First-principles data

InGaZnO₄ (amorphous), Zn atom (bonded to 4 O; to 5 O without the defect; 2.16 Å from the defect) at an O vacancy (charge 0; the missing O was bonded to 1 In, 2 Ga and 1 Zn; nearest metals Ga at 1.5 Å, Ga at 1.7 Å, Zn at 2.2 Å, In at 2.4 Å and Ga at 3.5 Å)
functional: LAK on r2SCAN geometries
remark: such values missed their lab check; a learned potential made the glass
electric quadrupole interaction constant C_Q(⁶⁷Zn): 32.8 MHz